First-principles data

Formula & Space group & System & Functional & Remark & Substitution energy [eV] \\
\hline
Zn$_2$AlTe$_4$ & P$\bar{4}$2m & $\mathrm{Mn_{Zn}}$, 1 of 8 replaced & DFT-HSE06 & doubtful: it includes the strain energy of another functional's geometry & -0.43 \\